First-principles data

Calculations on S on C's site next to a vacancy of Si in 4H-SiC [P63mc] (4H polytype, charge -1, spin 1/2, on the hexagonal site of C and the quasi-cubic site of Si, about C1 symmetry, nucleus: C with 3 Si at 1.79 Å, 3.41 Å from the atom with the most spin) with DD-PBE0 on HSE06 geometries yield an A<sub>iso</sub>(¹³C) of 8.85 MHz, a dipolar ¹³C hyperfine coupling constant T (A∥ = a<sub>iso</sub> + 2T) of 4.44 MHz and a net unpaired spin inside the atomic Voronoi polyhedron of 0.045 electrons.
With DD-PBE0 on HSE06 geometries, we obtain for substitutional beryllium next to substitutional beryllium in cubic diamond (C) (charge +1, spin 1/2, about Cs symmetry, nucleus: C with 3 C at 1.50 to 1.53 Å and 1 Be at 1.86 Å, 2.71 Å from the atom with the most spin, mean of 2 alike) an A<sub>iso</sub>(¹³C) of 32.3 MHz, a dipolar ¹³C hyperfine coupling constant T (A∥ = a<sub>iso</sub> + 2T) of 12.5 MHz and a net unpaired spin inside the atomic Voronoi polyhedron of 0.104 electrons.